{"compound": "CoCp2 adsorbed on Ge(100)-(2×1), with one OH and one H on each dimer, and every OH on the same side of the row", "system": "coverage 0.78 per nm², intact", "method": "r²SCAN+rVV10", "remark": "the gap nearly closes, so it's sensitive to the cell and method", "shortest nonbonded distance from adsorbate Co to surface H [Å]": 2.67, "largest change in Co-C bond length on adsorption [Å]": -0.059, "largest change in C-C bond length on adsorption [Å]": -0.024}